{"compound": "defect complex of an oxygen vacancy and an added hydrogen atom near the a-Al2O3/a-InGaZn4O7 heterointerface", "system": "within non-crystalline Al2O3, 0.1 Å from interface no. 1", "method": "TASK", "remark": "one site in one model; one charge is only metastable; the glass itself may hold the carrier; the passivant doesn't stay bonded at the defect; includes a wider rearrangement of the stack; its depth differs with its charge; the same calculation in HSE06 missed its lab check", "(+2/+1) charge transition level above the a-InGaZn4O7 VBM [eV]": -0.95}
{"compound": "interstitial-type H defect near the boundary of non-crystalline HfO2 on non-crystalline InGaZn4O7", "system": "1.8 Å deep in the amorphous HfO2 measured from interface #1, number of bonds: 1 to O for charge +1 e, 1 to Ga and 1 to Zn for charge -1 e", "method": "DFT (r2SCAN)", "remark": "one site in one model; one charge is only metastable; its depth differs with its charge; the same calculation in HSE06 missed its lab check", "(+1/-1) charge transition level above the a-InGaZn4O7 VBM [eV]": 2.31}